Simulation summary

compound & case & method & remark & log10 of the net turnover frequency in s⁻¹ at 150 °C, neglecting competing reactions & log10 of the net turnover frequency in s⁻¹ at 250 °C, neglecting competing reactions & log10 of the net turnover frequency in s⁻¹ at 350 °C, neglecting competing reactions \\
\hline
pristine W(110) & reaction [C2H3O2]* + Hf(OiPr)4 → OiPr* + [C2H3O2]Hf(OiPr)3* (Hf(OiPr)4 = tetraisopropoxohafnium) at a full inhibitor layer of acetic acid (bound by AcOH → C2H3O2* + ½ H2; 7.4 per nm²), less one molecule per cell,, surface cell area 1.48 nm², p = 10 Pa & transition-state theory on optB88-vdW//r2SCAN+rVV10 & not checked against measurements; from a constrained structure, not a true saddle; the final products' energy is unknown; with estimated vibrations & -48.7 & -40.5 & -34.9 \\